M06 predicts that BiNb2O8Sb [No. 8] ((2,2) superlattice) has a computed band gap of 3.96 eV.
SOGGA11-X predicts that BCuHg2S4 [No. 82] has a lowest photon energy hν with α ≥ 10 μm⁻¹ of 3.670 eV, a power reflection coefficient at 589 nm of 20.33 %, a 589 nm refractive index of 2.643, an absorption index k at 589 nm of 0.000, a 193 nm refractive index of 2.627 and an absorption index k at 193 nm of 1.001.
HSE06 hybrid DFT gives K2TaNbO6 [R3m] (2 + 2 superlattice) a m_e* of 0.62 m₀.
PET-OMAD-S (machine-learned potential) gives CuGeLiSe3 [No. 1] ((1,1) superlattice) a Hill shear modulus of 18.05 GPa, an E_VRH of 47.98 GPa, a max. Γ phonon freq. (computed cell) of 398.6 1/cm, a Poisson's ratio (Hill) of 0.329, a longitudinal sound speed in the polycrystalline material of 3.835 km/s and a polycrystalline transverse sound velocity of 1.937 km/s.